{"formula": "β-arsenic telluride", "sg": "R3̄m", "case": "Be_Te defect (6-fold site), site fraction 1/21", "xc": "HSE06+D3(BJ)", "calculated largest eigenvalue gap in the neighborhood of the Fermi level [eV]": 0.460, "calculated highest occupied to lowest unoccupied eigenvalue gap [eV]": 0.000, "observed": "undoped As2Te3 (amorphous): optical gap = 0.83 eV (298 K, Tauc gap)"}
{"formula": "cesium tribromide", "sg": "R3̄m", "xc": "PBE0-1/3", "calculated largest eigenvalue gap in the neighborhood of the Fermi level [eV]": 4.764, "calculated highest occupied to lowest unoccupied eigenvalue gap [eV]": 4.764}